DFT results

a-HfO₂/a-In₂O₃ stack, Al on In's site with added H (charge +1; 3.5 Å into the amorphous In2O3 from the interface; nearest its centre are O at 1.5 Å, Al at 1.6 Å and H at 1.6 Å) in a stack / PBEsol on HSE06 geometries (remark: atoms' shifts narrowly missed their lab check; one small model of the interface; includes a wider rearrangement of the stack) / initial-state In 3d binding-energy shift caused by the defect (one atom 4.1 Å from the defect's centre, the higher in value of 2 sorts there): 0.33 eV / initial-state In 3d binding-energy shift caused by the defect (one atom 4.3 Å from the defect's centre): 0.13 eV / initial-state O 1s binding-energy shift caused by the defect (one atom 4.3 Å from the defect's centre): 0.09 eV / initial-state In 3d binding-energy shift caused by the defect (one atom 4.4 Å from the defect's centre): 0.08 eV / initial-state O 1s binding-energy shift caused by the defect (one atom 4.4 Å from the defect's centre): 0.05 eV